| Compound | Space group | Functional | Result |
|---|---|---|---|
| Pb4MgSe5 | I4 | HSE06 hybrid DFT | computed least direct gap 1.47 eV |
| Cd3SrO4 | P2/c, monoclinic | HSE06 hybrid DFT | computed least direct gap 2.05 eV; density 7.29 g/cm³; energy above competing phases 3 meV/atom |
| AuZnCuI4 | I-4, tetragonal | r2SCAN+rVV10 | computed least direct gap 1.68 eV |
| Cu3PO4 | P-3m1, trigonal | HSE06 hybrid DFT | computed least direct gap 2.40 eV |